Computed values

Formula	Theory	Remark	ΔrE for separately adsorbed species [eV]
the reaction CH2CH* → CH2* + CH* on Pt(111)	r2SCAN+rVV10//rev-vdW-DF2	not checked against measurements	-0.17